PbCd6HgSe8 (Pm), +1% biaxial strain in the (001) plane
functional: DFT (PBEsol)
longest center-to-vertex distance in the Se coordination polyhedron: 2.896 Å
perpendicular strain ε_⊥ along the (001) normal: -1.035 %

monoclinic ordered Al2Se1.5Te1.5 (P2/m), (001)-plane biaxial strain: +0.5%
functional: PBE+D3(BJ)
longest center-to-vertex distance in the Se coordination polyhedron: 2.845 Å
perpendicular strain ε_⊥ along the (001) normal: -0.293 %

In3Ga3S2Se4 (Cm), -2% uniaxial strain along [100]
functional: r²SCAN+D3(BJ)
longest center-to-vertex distance in the Se coordination polyhedron: 2.632 Å
average lateral strain: 0.259 %

orthorhombic CdSnHg2Se4 (Pmmm), (001)-plane biaxial strain: -3%
functional: DFT (PBEsol)
longest center-to-vertex distance in the Se coordination polyhedron: 2.899 Å
perpendicular strain ε_⊥ along the (001) normal: 3.338 %

SeO2 (Pmc21), -1% biaxial strain in the (001) plane
functional: PBE+D3(BJ)
longest center-to-vertex distance in the Se coordination polyhedron: 1.831 Å
perpendicular strain ε_⊥ along the (001) normal: 1.106 %

monoclinic ordered InTe0.5Se0.25S0.25 (Cm), (100)-plane biaxial strain: -0.75%
functional: DFT (PBE)
longest center-to-vertex distance in the Se coordination polyhedron: 2.659 Å
perpendicular strain ε_⊥ along the (100) normal: 0.730 %

orthorhombic BiSb3Se2Te4 (Imm2), at 1 GPa
functional: r2SCAN meta-GGA
longest center-to-vertex distance in the Se coordination polyhedron: 3.168 Å
relative change in volume ΔV/V_0: -2.522 %

orthorhombic ordered AlSe0.5S0.5 (Pmn2_1), +0.8% [100] uniaxial strain
functional: DFT (PBE)
longest center-to-vertex distance in the Se coordination polyhedron: 2.465 Å
average lateral strain: -0.167 %

orthorhombic TaW3Se8 (Pmm2)
functional: PBE+D3(BJ)
longest center-to-vertex distance in the Se coordination polyhedron: 2.578 Å

PbSn4Se5 (I4/mmm), +2.25% uniaxial strain along [100], other dimensions held
functional: DFT (PBEsol)
longest center-to-vertex distance in the Se coordination polyhedron: 3.047 Å

In3Sb3SeTe8 (Cm), +0.8% biaxial strain in the (001) plane
functional: PBE+D3(BJ)
longest center-to-vertex distance in the Se coordination polyhedron: 2.765 Å
perpendicular strain ε_⊥ along the (001) normal: -1.080 %

monoclinic In4ISe2S (Cm), at 2 GPa
functional: rev-vdW-DF2
longest center-to-vertex distance in the Se coordination polyhedron: 2.702 Å
relative change in volume ΔV/V_0: -8.254 %